First-principles data

crystal, space group, case, method, remark, result, expt.
YScGe2, Pmc21, -, GGA-PBEsol, -, volume per atom 20.4 Å³ per atom, -
magnesium cyanamide, "R-3m, rhombohedral", "(11-20) surface plane, film thickness 6.5 Å", SCAN, -, valence band maximum below the vacuum level 5.83 eV, -
perovskite strontium ferrate(IV), -, -, HSEsol, -, maximum local spin moment 3.608 μ_B, "ordered moment = 2.7 μB (perovskite, for Fe, 77 K, helical spin structure)"
SnSi8C, R3m, "(11-20) surface, 3.8 Å film", HISS, -, theoretical minimum direct band gap 1.329 eV, -
BeZnS2, Pmn21, -, GGA-PBEsol, -, m_e* 0.39 m_e, -
Ba₄PBiO, "I4mm, tetragonal", "(100) surface plane, film thickness 5.1 Å", HISS+SOC, -, valence band maximum below the vacuum level 2.03 eV, -
Pt₂Au₁₉Cu₁₄, "R-3, rhombohedral", two solute atoms far from each other, r²SCAN, doubtful, energy change ΔE on forming the pair from isolated defects 0.029 eV, -
KGeO₆I, "P312, trigonal", "(11-20) surface plane, film thickness 5.0 Å", TM, -, valence band maximum below the vacuum level 6.01 eV, -
InAl5Sb5As, Pm, -, GGA-PBEsol, -, heat of formation -0.14 eV per atom, -
Sr₂Si₂S₃O₃, "Fmmm, orthorhombic", -, SevenNet-l3i5 (machine-learned potential), -, volume per atom 15.1 Å³ per atom, -
strontium pyrotantalate, "C2/m, monoclinic", -, HSE, -, theoretical maximum gap around the Fermi energy 6.154 eV; theoretical E_gap (HOMO-LUMO) 6.154 eV, Sr2Ta2O7 (Cmcm): band gap = 4.6 eV (powder)
ordered K₀.₅Rb₀.₅SeO₄F, "P1, triclinic", -, r²SCAN, doubtful: it includes the strain energy of another functional's geometry, mixing enthalpy with respect to P-1 RbSeO₄F and P-1 KSeO₄F 1.608 meV atom⁻¹, -
C15 NbCo₂, "Fd-3m, cubic", "Li-for-Nb substitution, on 1 of 8 sublattice sites", OFR2, -, electronic density of states near the Fermi level (within about 0.4 eV) 1.394 states/eV per atom; DOS spin polarization near E_F -13.67 %, -
Ru3Pt2Ni, Cm, "(010) surface, 5.4 Å film", HSE03, doubtful, E_vac − E_F 4.70 eV, -
Zr₂TiGa₂, "P4/mbm, tetragonal", "(101) surface plane, film thickness 5.0 Å", HSE, -, electronic density of states near the Fermi level (within about 0.2 eV) 0.445 states/eV per atom; DOS spin polarization near E_F 15.30 %; maximum local spin moment 0.987 μ_B, -
Mg₃Y₄Ir, "P4/mmm, tetragonal", "Sc-for-Y substitution (14-fold site), on 1 of 16 sublattice sites", r²SCAN, -, substitution energy E_sub 0.13 eV, -
MgRu₂Sn₂, "P4/mbm, tetragonal", "neutral Mg-on-Ru antisite, 30-atom supercell, elemental reference states", GGA-PBEsol, -, E_form 0.86 eV, -
Ti₂V₅W₅, "P3m1, trigonal", "Ta-for-vanadium substitution (next to 2 Ti, 3 V and 9 W), on 1 of 15 sublattice sites", r²SCAN, -, electronic density of states near the Fermi level (within about 0.4 eV) 1.130 states/eV per atom, -
diiron silicide, "P-62m, hexagonal", "(10-10) surface plane, film thickness 11.1 Å", HSE, -, electronic density of states near the Fermi level (within about 0.2 eV) 0.278 states/eV per atom; DOS spin polarization near E_F -6.40 %; maximum local spin moment 3.000 μ_B, -
chalcopyrite zinc tin arsenide, "I-42d, tetragonal", "Co-for-Sn substitution, on 1 of 10 sublattice sites", GGA-PBEsol, -, theoretical E_gap (HOMO-LUMO) 0.000 eV, -
Ti₃C₂O, "C2/m, monoclinic", -, BEEF-vdW, -, electronic density of states near the Fermi level (within about 0.4 eV) 0.352 states/eV per atom, -
Ti₆C₅F, "C2/m, monoclinic", "neutral vacancy on the Ti sublattice (site 1 of 2), 36 atoms per supercell", HISS, -, electronic density of states near the Fermi level (within about 0.4 eV) 0.195 states/eV per atom, -
ordered Sn₀.₃₇₅Ge₀.₅₆₂₅Si₀.₀₆₂₅, "Cm, monoclinic", "neutral Ge self-interstitial, 32 atoms per supercell", r²SCAN, -, electronic density of states near the Fermi level (within about 0.4 eV) 0.255 states/eV per atom, -
alpha-quartz GeO2, P3121, "(10-11) surface, 6.9 Å film", r²SCAN, -, surface energy γ 1.36 J/m^2, -
Au₃In₃Sn, "R-3, rhombohedral", "(11-20) surface plane, film thickness 8.2 Å", r²SCAN, doubtful, electronic density of states near the Fermi level (within about 0.2 eV) 0.364 states/eV per atom, -
GaSiO₃, "P-31m, trigonal", "(11-20) surface plane, film thickness 7.0 Å", r²SCAN, -, surface energy γ 1.28 J/m^2, -
Hf₃Ir₂RhAl₃, "P-62m, hexagonal", "(10-10) surface plane, film thickness 18.6 Å", GGA-PBEsol, -, E_vac − E_F 4.22 eV, -
ordered InP₀.₅As₀.₂₅Sb₀.₂₅, "P-4m2, tetragonal", "Si-for-Sb substitution, on 1 of 4 sublattice sites", r²SCAN, doubtful, total spin moment per cell 0.333 μ_B; maximum local spin moment 0.122 μ_B, -
Sc₆Ir₅Pt, "Cmmm, orthorhombic", -, LDA, -, electronic density of states near the Fermi level (within about 0.4 eV) 0.351 states/eV per atom, -
B₅N₄P, "I-4, tetragonal", "(100) surface plane, film thickness 12.1 Å", HSE, -, average nearest-neighbour interatomic distance 1.541 Å; slab thickness between the outermost nuclei 11.12 Å; closest atom–atom distance 1.318 Å, -
InGa₂TeSSe, "Cm, monoclinic", -, PET-OMat-S+D3(BJ) (machine-learned potential), -, G_VRH 14.56 GPa; VRH-averaged elastic modulus E 36.61 GPa; highest phonon frequency at q = 0 for the cell used in the calculation 311.9 1/cm; mixing enthalpy with respect to Cm InGa₂Te₂Se and Cm InGa₂S₂Se 7.572 meV atom⁻¹; Voigt-Reuss-Hill Poisson ratio ν_VRH 0.257, -
Ti₂TaMoCo₁₂, "Fmm2, orthorhombic", -, PBEsol+DMFT, -, theoretical VBM–CBM gap 0.00 eV, -